DFT results

## Co4Ge3As (Pm)
DFT-r2SCAN results
shear modulus: 97 GPa
Young's modulus: 242 GPa

## orthorhombic Na2LiSn3N3 (#36)
r2SCAN+rVV10 results
net moment: 0.00 μB per atom

## orthorhombic Ga8Al8GeSi3Sb8Te4 (#16)
G0W0@r2SCAN (with r2SCAN's spin-orbit coupling added) results
computed least direct gap by G0W0 with spin-orbit coupling: 1.43 eV
computed excess of the least direct gap over the band gap by G0W0 with spin-orbit coupling: 0.00 eV

## hexagonal CaRhPd6 (#194), C_i defect
DFT-r2SCAN results
binding energy of one added C atom: -0.31 eV
volume that one added C atom takes up: 9.5 Å³
change of the cell's net moment with one C atom added: -3.12 μB

## hexagonal LiNbW3S8 (#194)
DFT-r2SCAN results
bulk modulus: 54 GPa

## trigonal Cr3N4 (#164)
DFT-r2SCAN results
energy of formation: -0.54 eV per atom

## monoclinic V7S12 (#12)
DFT-r2SCAN results
energy of formation: -1.11 eV per atom

## triclinic Ca4TiN4(011) surface (#2)
DFT-r2SCAN results
surface energy: 1.17 J/m²

## monoclinic AgHgCdTe3(111) surface (#12)
r2SCAN+rVV10 results
surface energy: 0.32 J/m²

## NiB (Cmcm), (010) surface, no spin
RPBE results
surface energy: 1.59 J/m²

## triclinic Sr4La5In5Ta2O24(010) surface (#2)
DFT-r2SCAN results
surface energy: 1.13 J/m²

## orthorhombic AcAl2N3 (#36)
DFT-r2SCAN results
shear modulus: 77 GPa
Young's modulus: 197 GPa

## tetragonal LiAl5Te4 (#82)
r2SCAN+rVV10 results
energy of formation: -0.38 eV per atom

## orthorhombic Li4Cu2AlSn2BS10 (#17)
DFT-HSE06 results
volume: 19.4 Å³ per atom

## Mn3FeCo4Sb2 (I4/mmm), (001) surface
DFT-r2SCAN results
adsorption energy of H by r2SCAN: 0.44 eV
adsorption energy of CO by r2SCAN: -0.68 eV
adsorption energy of H less that of CO by r2SCAN: 1.12 eV

## triclinic Gd8Y4Al17Si3O45N3 (#1)
DFT-r2SCAN results
remark: the magnetic order is undecided
largest atomic moment: 6.87 μB
magnetisation: 0.00 T
lead of parallel spins over the best other order: -1 meV per magnetic atom

## Zn3BeTe4 (P3m1), (11-20) surface
r2SCAN+rVV10 results
ionization potential: 5.52 eV

## orthorhombic Ni3N (#65)
DFT-r2SCAN results
energy of formation: 0.09 eV per atom
lab value: Ni3N (P6322): formation enthalpy 0.85 kJ/mol (298 K)

## monoclinic Pt4GaAlGe2 (#6)
DFT-r2SCAN results
volume: 16.0 Å³ per atom

## orthorhombic K3Gd3O5NH (#36)
DFT-r2SCAN results
bulk modulus: 80 GPa

## orthorhombic CuTiVS4 (#51)
DFT-r2SCAN results
volume: 17.5 Å³ per atom

## trigonal Ca20PbHgSn6As6Se18 (#162)
DFT-HSE06 results
computed band gap: 1.19 eV

## Mn6B2C (C2/m)
DFT-r2SCAN results
density: 6.53 g/cm³
energy above competing phases: 109 meV/atom
cohesive energy: 4.51 eV/atom
states at Fermi level: 0.48 per eV per atom

## NaCl-type CaSe
DFT-HSE06 results
computed least direct gap: 4.01 eV
lab value: smallest direct gap 4.9 eV (NaCl type, single crystal, 2 K, direct gap at X point)

## hexagonal Cs3K3Ge4O (#186)
DFT-HSE06 results
computed least direct gap: 1.73 eV
density: 3.52 g/cm³
energy above competing phases: 85 meV/atom

## monoclinic Cs2Na2SnSi11As10P2 (#6)
DFT-HSE06 results
computed band gap: 1.96 eV

## trigonal MgRh2Sn2 (#164)
DFT-HSE06 results
net moment: 0.00 μB per atom

## tetragonal BeZnSi2As4 (#121)
DFT-HSE06 results
computed least direct gap: 1.34 eV
computed band gap with spin-orbit coupling: 1.06 eV

## hexagonal Mg3Pt(10-11) surface (#194)
DFT-r2SCAN results
work function: 3.40 eV

## orthorhombic Sr2Ta2O7 (#36)
r2SCAN+rVV10 results
mean surface energy of the equilibrium shape: 1.08 J/m²
share of the equilibrium shape on its main form of face: 42 %
flatness of the equilibrium shape: 1.85

## monoclinic Be3Ga2Si6O18 (#5)
DFT-r2SCAN results
net moment: 0.00 μB per atom

## Bi8In3RuTa3WO28 (P1), (011) surface
DFT-r2SCAN results
remark: may be polar
surface energy: 0.84 J/m²